Simulation summary

[r2SCAN on HSE06 geometries] carbon (Fd3̄m), Ni substitutional, charge 0, spin 1, about C3v symmetry, nucleus: C with 3 C at 1.51 Å and 1 Ni at 1.77 Å, 1.77 Å from the atom with the most spin: net spin on the atom (in its Voronoi cell) = -0.027 electrons
[PBEsol] clean β-Ga₂O₃(010) slab, band of the Hf-Cl stretch of Cl bonded to Hf (one mode per cell) at the reacting site after the step HfCl4 → HfCl3* + Cl*, 1.4 nm² cell (remark: not checked against measurements; other bonds also changed, which the equation doesn't show; the product may have lower forms; rough, from few k-points): infrared intensity (per cell, summed over both in-plane directions) = 13 km/mol